Relaxed structures from a DFT study of these cases:
- tetrakis(dimethylamido)hafnium adsorbed on a full inhibitor layer of p-toluidine (bound by toluidine → C7H8N* + ½ H2; 1.9 per nm²) on bare Ru(0001)
- the reaction [C7H7N]H* + Hf(NMe2)4 → [C7H7N]Hf(NMe2)3* + HNMe2 (Hf(NMe2)4 = tetrakis(dimethylamido)hafnium) at a full inhibitor layer of p-toluidine (bound by toluidine → C7H8N* + ½ H2; 1.9 per nm²) on bare Ru(0001)
- the reaction Hf(NMe2)4 → C8H23HfN4* + H* (by C-H scission; Hf(NMe2)4 = tetrakis(dimethylamido)hafnium) at a full inhibitor layer of p-toluidine (bound by toluidine → C7H8N* + ½ H2; 1.9 per nm²) on bare Ru(0001)
- the reaction Hf(NMe2)4 → Hf(NMe2)3* + NMe2* (Hf(NMe2)4 = tetrakis(dimethylamido)hafnium) at a full inhibitor layer of p-toluidine (bound by toluidine → C7H8N* + ½ H2; 1.9 per nm²) on bare Ru(0001)
- tetrakis(dimethylamido)hafnium adsorbed on a full inhibitor layer of p-toluidine (bound by toluidine → C7H8N* + ½ H2; 1.9 per nm²), less one molecule per cell, on bare Ru(0001)
- the reaction Hf(NMe2)4 → C8H23HfN4* + H* (by C-H scission; Hf(NMe2)4 = tetrakis(dimethylamido)hafnium) at a full inhibitor layer of p-toluidine (bound by toluidine → C7H8N* + ½ H2; 1.9 per nm²), less one molecule per cell, on bare Ru(0001)

They can include metastable forms and reference structures, such as a clean host or a free molecule. Learned potentials proposed many of the starting structures, and made any amorphous part.

A slab (C21H24N3Ru100), relaxed in r2SCAN+rVV10 with the first 50 atoms held:
148
Lattice="13.485 0 0 -6.7425 11.6784 0 0 0 25" pbc="T T F"
Ru 0 1.557 6
Ru 2.697 1.557 6
Ru 5.394 1.557 6
Ru 8.091 1.557 6
Ru 10.788 1.557 6
Ru -1.349 3.893 6
Ru 1.348 3.893 6
Ru 4.045 3.893 6
Ru 6.742 3.893 6
Ru 9.439 3.893 6
Ru -2.697 6.229 6
Ru 0 6.229 6
Ru 2.697 6.229 6
Ru 5.394 6.229 6
Ru 8.091 6.229 6
Ru -4.046 8.564 6
Ru -1.349 8.564 6
Ru 1.348 8.564 6
Ru 4.045 8.564 6
Ru 6.742 8.564 6
Ru -5.394 10.9 6
Ru -2.697 10.9 6
Ru 0 10.9 6
Ru 2.697 10.9 6
Ru 5.394 10.9 6
Ru 1.348 0.779 8.126
Ru 4.045 0.779 8.126
Ru 6.742 0.779 8.126
Ru 9.439 0.779 8.126
Ru 12.136 0.779 8.126
Ru 0 3.114 8.126
Ru 2.697 3.114 8.126
Ru 5.394 3.114 8.126
Ru 8.091 3.114 8.126
Ru 10.788 3.114 8.126
Ru -1.349 5.45 8.126
Ru 1.348 5.45 8.126
Ru 4.045 5.45 8.126
Ru 6.742 5.45 8.126
Ru 9.439 5.45 8.126
Ru -2.697 7.786 8.126
Ru 0 7.786 8.126
Ru 2.697 7.786 8.126
Ru 5.394 7.786 8.126
Ru 8.091 7.786 8.126
Ru -4.046 10.121 8.126
Ru -1.349 10.121 8.126
Ru 1.348 10.121 8.126
Ru 4.045 10.121 8.126
Ru 6.742 10.121 8.126
Ru 8.092 1.566 10.221
Ru 1.352 3.893 10.242
Ru 9.44 3.894 10.244
Ru 0.008 6.223 10.221
Ru -5.403 10.897 10.221
Ru 5.394 10.897 10.243
Ru 2.699 1.549 10.262
Ru -0.004 1.555 10.253
Ru 5.389 1.563 10.254
Ru 10.789 1.562 10.253
Ru -1.341 3.889 10.251
Ru 4.046 3.896 10.254
Ru 6.743 3.888 10.257
Ru -2.69 6.23 10.262
Ru 2.696 6.231 10.257
Ru 5.395 6.229 10.27
Ru 8.089 6.228 10.254
Ru -4.047 8.556 10.253
Ru -1.348 8.558 10.255
Ru 1.36 8.565 10.254
Ru 4.047 8.561 10.255
Ru 6.748 8.565 10.257
Ru -2.701 10.903 10.254
Ru 0.006 10.901 10.255
Ru 2.694 10.902 10.261
Ru 1.332 0.815 12.313
Ru 6.725 0.772 12.301
Ru 9.483 0.775 12.311
Ru 12.138 0.804 12.291
Ru -0.019 3.101 12.291
Ru 2.73 3.138 12.278
Ru 10.813 3.099 12.29
Ru 5.355 3.152 12.304
Ru -1.369 5.413 12.311
Ru 4.084 5.446 12.302
Ru 6.729 5.477 12.302
Ru 9.402 5.467 12.279
Ru 8.082 7.733 12.307
Ru 0.006 7.806 12.3
Ru 2.751 7.796 12.308
Ru 5.378 7.756 12.303
Ru -4.029 10.105 12.298
Ru -1.346 10.12 12.282
Ru 4.055 10.081 12.278
Ru 4.042 0.799 12.354
Ru 8.103 3.145 12.376
Ru 1.378 5.426 12.373
Ru -2.709 7.765 12.353
Ru 1.377 10.115 12.353
Ru 6.712 10.11 12.369
C 8.176 0.031 14.428
C 2.638 0.052 14.429
C 6.894 0.702 14.423
C 6.849 2.14 14.39
C 9.288 2.267 14.42
C 0.02 4.837 14.42
C -1.354 6.922 14.429
C 1.135 7.011 14.39
C -0.131 7.695 14.424
C -5.272 9.531 14.388
C -4.047 10.284 14.421
C -6.597 11.584 14.421
C 1.347 0.703 14.458
N 3.814 0.743 14.48
C 9.384 0.827 14.454
C 8.031 2.959 14.522
C -1.273 5.478 14.455
C 1.25 5.577 14.52
N -2.541 7.594 14.478
C 6.914 10.148 14.517
N 1.447 10.346 14.479
H 12.704 0.402 14.717
H 3.626 1.714 14.735
H 5.902 2.608 14.673
H 10.181 2.824 14.715
H 0.054 3.786 14.716
H -3.287 6.946 14.734
H 2.015 7.596 14.672
H 8.279 8.476 14.671
H 2.383 10.026 14.733
H 6.034 0.171 14.816
H -0.158 8.706 14.814
H -3.158 9.802 14.813
H 10.278 0.377 14.878
H 1.293 1.704 14.878
H -2.111 4.932 14.878
H 7.053 4.81 15.031
H 3.341 5.499 15.04
H 5.802 8.377 15.04
H 2.525 3.936 15.077
H 8.814 4.882 15.081
H 4.855 9.865 15.076
C 7.952 4.244 15.299
C 2.4 5.001 15.299
C 5.841 9.441 15.298
H 7.928 4.045 16.377
H 2.232 5.113 16.378
H 6.023 9.534 16.376

A slab (C21H24N3Ru100), relaxed in r2SCAN+rVV10 with the first 50 atoms held:
148
Lattice="13.485 0 0 -6.7425 11.6784 0 0 0 25" pbc="T T F"
Ru 0 1.557 6
Ru 2.697 1.557 6
Ru 5.394 1.557 6
Ru 8.091 1.557 6
Ru 10.788 1.557 6
Ru -1.349 3.893 6
Ru 1.348 3.893 6
Ru 4.045 3.893 6
Ru 6.742 3.893 6
Ru 9.439 3.893 6
Ru -2.697 6.229 6
Ru 0 6.229 6
Ru 2.697 6.229 6
Ru 5.394 6.229 6
Ru 8.091 6.229 6
Ru -4.046 8.564 6
Ru -1.349 8.564 6
Ru 1.348 8.564 6
Ru 4.045 8.564 6
Ru 6.742 8.564 6
Ru -5.394 10.9 6
Ru -2.697 10.9 6
Ru 0 10.9 6
Ru 2.697 10.9 6
Ru 5.394 10.9 6
Ru 1.348 0.779 8.126
Ru 4.045 0.779 8.126
Ru 6.742 0.779 8.126
Ru 9.439 0.779 8.126
Ru 12.136 0.779 8.126
Ru 0 3.114 8.126
Ru 2.697 3.114 8.126
Ru 5.394 3.114 8.126
Ru 8.091 3.114 8.126
Ru 10.788 3.114 8.126
Ru -1.349 5.45 8.126
Ru 1.348 5.45 8.126
Ru 4.045 5.45 8.126
Ru 6.742 5.45 8.126
Ru 9.439 5.45 8.126
Ru -2.697 7.786 8.126
Ru 0 7.786 8.126
Ru 2.697 7.786 8.126
Ru 5.394 7.786 8.126
Ru 8.091 7.786 8.126
Ru -4.046 10.121 8.126
Ru -1.349 10.121 8.126
Ru 1.348 10.121 8.126
Ru 4.045 10.121 8.126
Ru 6.742 10.121 8.126
Ru 2.7 1.55 10.247
Ru -0.012 1.554 10.24
Ru 8.088 1.561 10.224
Ru 10.79 1.559 10.246
Ru -1.343 3.885 10.248
Ru 1.347 3.892 10.243
Ru 4.051 3.893 10.249
Ru 9.435 3.89 10.246
Ru 0.007 6.219 10.218
Ru -5.394 10.906 10.242
Ru 5.389 10.896 10.246
Ru 5.386 1.561 10.25
Ru 6.741 3.885 10.255
Ru -2.694 6.23 10.263
Ru 2.696 6.233 10.257
Ru 5.4 6.228 10.262
Ru 8.087 6.229 10.255
Ru -4.047 8.556 10.26
Ru -1.351 8.558 10.254
Ru 1.361 8.565 10.255
Ru 4.049 8.561 10.261
Ru 6.742 8.566 10.259
Ru -2.693 10.892 10.257
Ru 0 10.9 10.258
Ru 2.696 10.9 10.261
Ru 1.382 0.841 12.309
Ru 6.698 0.767 12.308
Ru 9.488 0.772 12.313
Ru 12.168 0.789 12.278
Ru -0.014 3.068 12.299
Ru 2.737 3.141 12.27
Ru 5.346 3.142 12.311
Ru 10.81 3.096 12.291
Ru -1.36 5.4 12.305
Ru 4.09 5.45 12.297
Ru 6.723 5.464 12.302
Ru 9.407 5.453 12.28
Ru 8.071 7.733 12.31
Ru 0.004 7.8 12.293
Ru 2.755 7.797 12.312
Ru 5.388 7.765 12.306
Ru -4.051 10.085 12.341
Ru -1.358 10.121 12.288
Ru 4.084 10.089 12.288
Ru 6.745 10.141 12.339
Ru 3.96 0.772 12.361
Ru 8.094 3.138 12.367
Ru 1.383 5.423 12.372
Ru -2.708 7.762 12.352
Ru 1.372 10.114 12.35
N 2.547 0.54 14.018
H 7.103 10.653 14.133
C -5.401 10.063 14.297
C 8.169 0.021 14.428
C 6.895 0.717 14.427
C 6.875 2.158 14.396
C 9.321 2.233 14.41
C 0.055 4.798 14.432
C -1.32 6.879 14.408
C 1.167 6.974 14.384
N -2.507 7.551 14.434
C -0.101 7.656 14.413
C 9.391 0.795 14.457
C 8.076 2.95 14.512
C -1.238 5.436 14.453
C 1.281 5.542 14.524
N 1.419 10.337 14.481
C -4.27 10.918 14.574
H 2.696 1.255 14.725
H 5.941 2.647 14.686
H 10.227 2.775 14.695
H 0.094 3.744 14.718
H -3.268 6.925 14.697
H 2.047 7.56 14.665
H 2.351 10.005 14.736
H -0.136 8.667 14.805
H 6.053 0.183 14.853
H 10.287 0.326 14.853
H -2.08 4.891 14.869
H 7.125 4.806 15.048
H 8.885 4.876 15.028
H 3.379 5.465 15.015
H 7.031 8.289 14.953
H 2.565 3.9 15.057
C 7.932 8.879 15.096
C 8.031 4.238 15.284
C 2.442 4.964 15.284
C -3.37 10.538 15.595
H -2.525 11.188 15.796
C -4.676 8.558 16.107
C -3.571 9.407 16.341
H 8.055 4.047 16.365
H 2.287 5.075 16.365
H 7.708 6.801 16.674
H 9.459 6.668 16.899
C 8.604 7.348 16.965
H -2.867 9.152 17.126
H 8.51 7.629 18.018

A slab (C29H48HfN7Ru100), relaxed in r2SCAN+rVV10 with the first 50 atoms held:
185
Lattice="13.485 0 0 -6.7425 11.6784 0 0 0 30" pbc="T T F"
Ru 0 1.557 6
Ru 2.697 1.557 6
Ru 5.394 1.557 6
Ru 8.091 1.557 6
Ru 10.788 1.557 6
Ru -1.349 3.893 6
Ru 1.348 3.893 6
Ru 4.045 3.893 6
Ru 6.742 3.893 6
Ru 9.439 3.893 6
Ru -2.697 6.229 6
Ru 0 6.229 6
Ru 2.697 6.229 6
Ru 5.394 6.229 6
Ru 8.091 6.229 6
Ru -4.046 8.564 6
Ru -1.349 8.564 6
Ru 1.348 8.564 6
Ru 4.045 8.564 6
Ru 6.742 8.564 6
Ru -5.394 10.9 6
Ru -2.697 10.9 6
Ru 0 10.9 6
Ru 2.697 10.9 6
Ru 5.394 10.9 6
Ru 1.348 0.779 8.126
Ru 4.045 0.779 8.126
Ru 6.742 0.779 8.126
Ru 9.439 0.779 8.126
Ru 12.136 0.779 8.126
Ru 0 3.114 8.126
Ru 2.697 3.114 8.126
Ru 5.394 3.114 8.126
Ru 8.091 3.114 8.126
Ru 10.788 3.114 8.126
Ru -1.349 5.45 8.126
Ru 1.348 5.45 8.126
Ru 4.045 5.45 8.126
Ru 6.742 5.45 8.126
Ru 9.439 5.45 8.126
Ru -2.697 7.786 8.126
Ru 0 7.786 8.126
Ru 2.697 7.786 8.126
Ru 5.394 7.786 8.126
Ru 8.091 7.786 8.126
Ru -4.046 10.121 8.126
Ru -1.349 10.121 8.126
Ru 1.348 10.121 8.126
Ru 4.045 10.121 8.126
Ru 6.742 10.121 8.126
Ru 8.083 1.559 10.233
Ru 10.795 1.55 10.244
Ru 1.339 3.887 10.243
Ru 4.053 3.893 10.24
Ru 6.74 3.886 10.243
Ru 9.438 3.892 10.24
Ru 0.006 6.225 10.22
Ru 8.09 6.232 10.245
Ru -2.69 10.894 10.247
Ru 2.7 10.902 10.245
Ru 5.389 10.905 10.242
Ru -0.004 1.538 10.277
Ru 2.696 1.538 10.25
Ru 5.403 1.561 10.25
Ru -1.341 3.879 10.253
Ru -2.692 6.233 10.263
Ru 2.697 6.233 10.254
Ru 5.398 6.225 10.259
Ru -4.05 8.551 10.262
Ru -1.352 8.563 10.254
Ru 1.361 8.561 10.257
Ru 4.045 8.557 10.254
Ru 6.747 8.558 10.254
Ru -5.405 10.906 10.254
Ru -0.002 10.903 10.26
Ru 2.729 3.149 12.243
Ru 3.997 0.77 12.333
Ru 9.473 0.781 12.287
Ru 0.013 3.111 12.292
Ru 5.36 3.141 12.306
Ru 10.78 3.132 12.271
Ru -1.359 5.413 12.313
Ru 4.088 5.442 12.292
Ru 6.733 5.469 12.299
Ru 9.403 5.456 12.274
Ru 0.005 7.813 12.299
Ru 2.754 7.809 12.31
Ru 5.398 7.772 12.306
Ru 8.06 7.759 12.3
Ru -4.064 10.084 12.306
Ru -1.365 10.126 12.282
Ru 1.365 10.109 12.342
Ru 4.074 10.071 12.273
Ru 6.725 10.078 12.286
Ru 1.419 0.809 12.351
Ru 6.693 0.772 12.357
Ru 12.163 0.763 12.426
Ru 8.117 3.149 12.413
Ru 1.375 5.422 12.377
Ru -2.721 7.766 12.357
N 2.809 0.921 14.099
H -3.5 9.888 14.248
C 8.136 0.138 14.43
N 12.453 0.646 14.38
C 9.262 1.024 14.404
H 2.833 1.877 14.448
C 6.598 2.076 14.413
C 9.023 2.462 14.427
C -1.336 6.924 14.424
C 1.157 7.11 14.367
C -0.139 7.741 14.411
H 2.619 10.273 14.438
C 6.791 0.647 14.493
C 7.706 3.006 14.546
C 0.124 4.899 14.451
C -1.198 5.486 14.462
C 1.318 5.683 14.522
N -2.541 7.564 14.482
H 6.111 10.239 14.506
H 2.028 7.721 14.624
N 1.614 10.436 14.617
H 5.612 2.451 14.701
H -3.273 6.888 14.707
H -1.418 2.663 14.759
H 9.84 3.082 14.793
H 0.219 3.864 14.767
H -0.248 8.758 14.773
H 5.998 0.006 14.873
H 10.165 0.655 14.871
H -2.015 4.917 14.9
H 3.435 5.615 14.942
H 6.57 4.791 14.984
H 2.608 4.067 15.095
C -4.068 10.363 15.074
C 5.848 11.102 15.136
C 2.573 0.076 15.182
H 8.315 4.975 15.165
C 12.353 1.757 15.296
C 7.484 4.281 15.313
C 2.502 5.142 15.272
H 4.891 10.85 15.636
H -0.182 1.932 15.823
H 3.986 8.807 15.853
H 6.606 11.194 15.921
H -4.397 8.466 15.982
H 11.596 1.562 16.077
C -4.469 9.539 16.116
C 2.181 0.603 16.425
H 7.391 4.069 16.388
H 2.387 5.306 16.352
H 2.136 1.682 16.547
H 4.034 7.162 16.457
Hf 1.449 9.948 16.742
C 3.867 8.202 16.761
H 7.719 1.252 16.922
H -1.961 8.483 16.865
H -2.224 10.972 17.142
H 9.329 1.891 17.236
H -0.392 7.761 17.219
C -4.913 10.059 17.331
N 2.554 8.384 17.357
N -0.447 9.865 17.397
H 4.677 8.482 17.453
C -1.081 8.56 17.515
C -4.918 11.45 17.475
C 8.574 1.18 17.6
N 2.361 11.508 17.646
H 5.906 0.226 17.725
C -1.34 10.937 17.787
H 11.073 0.431 18.128
H 7.939 8.155 18.101
H 2.39 6.46 18.226
H 1.515 0.211 18.418
C 2.336 7.523 18.499
C 8.171 9.158 18.462
H 3.935 10.429 18.529
C 3.536 11.444 18.495
H 8.248 1.517 18.595
H -1.391 8.366 18.553
H -1.689 10.808 18.822
H 1.355 7.709 18.941
H 7.293 9.542 18.986
H -4.512 9.064 19.202
H 3.093 7.698 19.277
H 10.044 0.074 19.524

A slab (C29H48HfN7Ru100), relaxed in r2SCAN+rVV10 with the first 50 atoms held:
185
Lattice="13.485 0 0 -6.7425 11.6784 0 0 0 30" pbc="T T F"
Ru 0 1.557 6
Ru 2.697 1.557 6
Ru 5.394 1.557 6
Ru 8.091 1.557 6
Ru 10.788 1.557 6
Ru -1.349 3.893 6
Ru 1.348 3.893 6
Ru 4.045 3.893 6
Ru 6.742 3.893 6
Ru 9.439 3.893 6
Ru -2.697 6.229 6
Ru 0 6.229 6
Ru 2.697 6.229 6
Ru 5.394 6.229 6
Ru 8.091 6.229 6
Ru -4.046 8.564 6
Ru -1.349 8.564 6
Ru 1.348 8.564 6
Ru 4.045 8.564 6
Ru 6.742 8.564 6
Ru -5.394 10.9 6
Ru -2.697 10.9 6
Ru 0 10.9 6
Ru 2.697 10.9 6
Ru 5.394 10.9 6
Ru 1.348 0.779 8.126
Ru 4.045 0.779 8.126
Ru 6.742 0.779 8.126
Ru 9.439 0.779 8.126
Ru 12.136 0.779 8.126
Ru 0 3.114 8.126
Ru 2.697 3.114 8.126
Ru 5.394 3.114 8.126
Ru 8.091 3.114 8.126
Ru 10.788 3.114 8.126
Ru -1.349 5.45 8.126
Ru 1.348 5.45 8.126
Ru 4.045 5.45 8.126
Ru 6.742 5.45 8.126
Ru 9.439 5.45 8.126
Ru -2.697 7.786 8.126
Ru 0 7.786 8.126
Ru 2.697 7.786 8.126
Ru 5.394 7.786 8.126
Ru 8.091 7.786 8.126
Ru -4.046 10.121 8.126
Ru -1.349 10.121 8.126
Ru 1.348 10.121 8.126
Ru 4.045 10.121 8.126
Ru 6.742 10.121 8.126
Ru 2.69 1.531 10.246
Ru 8.079 1.559 10.228
Ru 10.788 1.551 10.239
Ru -1.345 3.886 10.249
Ru 1.346 3.875 10.244
Ru 4.045 3.887 10.249
Ru 6.737 3.883 10.247
Ru 9.438 3.893 10.241
Ru 0.004 6.226 10.224
Ru 8.089 6.228 10.244
Ru 4.047 8.556 10.248
Ru 2.697 10.899 10.243
Ru 5.387 10.897 10.224
Ru 0.015 1.533 10.257
Ru 5.396 1.556 10.257
Ru -2.689 6.235 10.262
Ru 2.695 6.229 10.251
Ru 5.393 6.223 10.263
Ru 6.746 8.544 10.253
Ru -4.052 8.552 10.259
Ru -1.351 8.562 10.251
Ru 1.36 8.562 10.257
Ru -5.389 10.918 10.268
Ru -2.699 10.9 10.253
Ru -0.002 10.902 10.261
Ru 12.207 0.744 12.307
Ru 3.972 0.769 12.342
Ru 9.484 0.778 12.284
Ru 0.016 3.121 12.273
Ru 2.717 3.149 12.261
Ru 5.355 3.137 12.307
Ru 10.783 3.125 12.273
Ru -1.352 5.414 12.313
Ru 4.076 5.427 12.295
Ru 6.728 5.468 12.301
Ru 9.408 5.46 12.273
Ru 0.015 7.824 12.314
Ru 2.749 7.805 12.306
Ru 5.391 7.772 12.305
Ru 8.066 7.752 12.298
Ru -4.046 10.08 12.299
Ru -1.375 10.132 12.281
Ru 1.375 10.118 12.337
Ru 4.077 10.08 12.268
Ru 6.731 10.063 12.277
Ru 6.702 0.767 12.355
Ru 8.118 3.149 12.399
Ru 1.365 5.419 12.391
Ru -2.728 7.78 12.36
Ru 1.319 0.783 12.64
N -0.283 0.612 14.139
N 2.892 0.936 14.158
C 8.232 0.156 14.43
C 9.373 1.024 14.4
C 6.723 2.117 14.429
C 9.156 2.465 14.379
C -1.338 6.974 14.428
C 1.143 7.282 14.359
C -0.182 7.846 14.421
H -3.452 9.909 14.363
H 6.789 10.162 14.362
H 2.678 10.26 14.392
C 6.893 0.685 14.493
H 2.931 1.906 14.469
H -0.828 2.601 14.542
C 7.845 3.029 14.538
C 0.221 5.026 14.494
C -1.135 5.54 14.462
C 1.371 5.862 14.53
N -2.568 7.562 14.487
H 1.986 7.93 14.617
N 1.683 10.45 14.618
H 5.747 2.509 14.726
H 9.995 3.081 14.709
H -3.277 6.857 14.695
H -0.338 8.861 14.774
H 6.097 0.059 14.892
H 10.279 0.655 14.871
H 0.37 4.02 14.861
H -1.917 4.941 14.926
H 3.498 5.877 14.906
C 6.391 11.046 14.904
H 6.738 4.823 15.007
C -0.548 1.695 15.083
H 8.49 5 15.112
H 2.72 4.317 15.163
H 5.349 10.827 15.176
C 2.776 0.133 15.301
C 7.662 4.311 15.303
C 2.586 5.396 15.281
C -3.852 10.419 15.251
H 12.089 1.43 15.733
H 0.316 1.888 15.732
H 4.183 8.998 15.78
H 6.991 11.11 15.819
H -4.07 8.565 16.262
H 7.616 4.11 16.383
H 2.487 5.623 16.351
H 4.348 7.359 16.375
C -4.157 9.642 16.356
C 2.472 0.713 16.542
H 2.431 1.797 16.623
C 4.138 8.387 16.692
Hf 1.641 10.001 16.756
H 7.764 1.284 16.928
H -1.717 8.46 16.952
H 9.361 1.997 17.136
H -0.126 7.746 17.217
N 2.843 8.497 17.342
H 4.96 8.711 17.35
H -1.965 10.989 17.385
N -0.204 9.833 17.522
C 8.658 1.264 17.557
C -0.818 8.516 17.578
C -4.533 10.213 17.573
N 2.506 11.618 17.602
C -4.555 11.605 17.651
H 11.221 0.628 17.916
C -1.08 10.874 18.02
H 6.184 0.154 18.056
H 2.869 6.584 18.248
H 4.175 10.631 18.411
C 3.738 11.628 18.365
C 2.727 7.643 18.504
H 8.062 8.485 18.499
H 1.944 0.408 18.594
H 8.376 1.61 18.562
H -1.093 8.256 18.612
C -4.81 9.348 18.768
H 1.743 7.752 18.965
H -1.428 10.647 19.038
H -3.879 8.96 19.194
H 3.485 7.897 19.26
H 10.307 0.295 19.395
H -5.325 9.902 19.554

A slab (C21H24N3Ru100), relaxed in r2SCAN+rVV10 with the first 50 atoms held:
148
Lattice="13.485 0 0 -6.7425 11.6784 0 0 0 25" pbc="T T F"
Ru 0 1.557 6
Ru 2.697 1.557 6
Ru 5.394 1.557 6
Ru 8.091 1.557 6
Ru 10.788 1.557 6
Ru -1.349 3.893 6
Ru 1.348 3.893 6
Ru 4.045 3.893 6
Ru 6.742 3.893 6
Ru 9.439 3.893 6
Ru -2.697 6.229 6
Ru 0 6.229 6
Ru 2.697 6.229 6
Ru 5.394 6.229 6
Ru 8.091 6.229 6
Ru -4.046 8.564 6
Ru -1.349 8.564 6
Ru 1.348 8.564 6
Ru 4.045 8.564 6
Ru 6.742 8.564 6
Ru -5.394 10.9 6
Ru -2.697 10.9 6
Ru 0 10.9 6
Ru 2.697 10.9 6
Ru 5.394 10.9 6
Ru 1.348 0.779 8.126
Ru 4.045 0.779 8.126
Ru 6.742 0.779 8.126
Ru 9.439 0.779 8.126
Ru 12.136 0.779 8.126
Ru 0 3.114 8.126
Ru 2.697 3.114 8.126
Ru 5.394 3.114 8.126
Ru 8.091 3.114 8.126
Ru 10.788 3.114 8.126
Ru -1.349 5.45 8.126
Ru 1.348 5.45 8.126
Ru 4.045 5.45 8.126
Ru 6.742 5.45 8.126
Ru 9.439 5.45 8.126
Ru -2.697 7.786 8.126
Ru 0 7.786 8.126
Ru 2.697 7.786 8.126
Ru 5.394 7.786 8.126
Ru 8.091 7.786 8.126
Ru -4.046 10.121 8.126
Ru -1.349 10.121 8.126
Ru 1.348 10.121 8.126
Ru 4.045 10.121 8.126
Ru 6.742 10.121 8.126
Ru 8.092 1.565 10.222
Ru 1.352 3.893 10.243
Ru 9.439 3.895 10.244
Ru 0.007 6.222 10.221
Ru -5.404 10.897 10.221
Ru 5.393 10.898 10.243
Ru 2.698 1.549 10.262
Ru -0.004 1.555 10.254
Ru 5.389 1.563 10.254
Ru 10.788 1.562 10.253
Ru -1.342 3.889 10.251
Ru 4.045 3.896 10.254
Ru 6.743 3.888 10.257
Ru -2.691 6.23 10.262
Ru 2.696 6.231 10.257
Ru 5.395 6.229 10.268
Ru 8.089 6.229 10.253
Ru -4.048 8.555 10.253
Ru -1.349 8.559 10.255
Ru 1.359 8.564 10.254
Ru 4.047 8.562 10.255
Ru 6.747 8.565 10.258
Ru -2.701 10.903 10.254
Ru 0.006 10.901 10.256
Ru 2.693 10.902 10.261
Ru 1.332 0.814 12.313
Ru 6.724 0.772 12.302
Ru 9.482 0.776 12.31
Ru 12.137 0.803 12.29
Ru -0.019 3.101 12.291
Ru 2.73 3.137 12.278
Ru 10.813 3.099 12.289
Ru 5.356 3.152 12.305
Ru -1.368 5.413 12.312
Ru 4.083 5.445 12.302
Ru 6.729 5.478 12.301
Ru 9.401 5.468 12.278
Ru 8.082 7.733 12.306
Ru 0.006 7.806 12.3
Ru 2.751 7.796 12.308
Ru 5.378 7.757 12.303
Ru -4.029 10.103 12.3
Ru -1.347 10.12 12.282
Ru 4.055 10.081 12.278
Ru 4.041 0.799 12.354
Ru 8.103 3.145 12.372
Ru 1.378 5.426 12.373
Ru -2.709 7.765 12.353
Ru 1.377 10.115 12.353
Ru 6.711 10.11 12.373
C 8.173 0.028 14.429
C 2.638 0.054 14.43
C 6.89 0.698 14.424
C 6.845 2.136 14.389
C 9.285 2.263 14.423
C 0.019 4.838 14.424
C -1.357 6.921 14.429
C 1.132 7.012 14.387
C -0.134 7.694 14.422
C -5.263 9.527 14.385
C -4.04 10.286 14.422
C -6.597 11.575 14.426
C 1.344 0.7 14.459
N 3.811 0.75 14.48
C 9.381 0.824 14.455
C 8.028 2.955 14.52
C -1.274 5.477 14.457
C 1.249 5.578 14.52
N -2.545 7.592 14.479
C 6.92 10.139 14.519
N 1.445 10.343 14.48
H 12.703 0.388 14.725
H 3.619 1.72 14.733
H 5.899 2.604 14.673
H 10.178 2.82 14.717
H 0.053 3.786 14.719
H -3.29 6.942 14.733
H 2.011 7.597 14.67
H 8.293 8.473 14.667
H 2.381 10.023 14.733
H 6.03 0.167 14.816
H -0.162 8.705 14.815
H -3.15 9.808 14.816
H 10.276 0.373 14.874
H 1.286 1.7 14.878
H -2.113 4.929 14.876
H 7.044 4.801 15.04
H 3.338 5.506 15.044
H 2.527 3.94 15.078
H 8.806 4.883 15.076
H 5.82 8.363 15.051
H 4.866 9.846 15.084
C 7.948 4.239 15.298
C 2.398 5.005 15.301
C 5.854 9.428 15.305
H 7.938 4.037 16.377
H 2.227 5.116 16.379
H 6.037 9.524 16.383
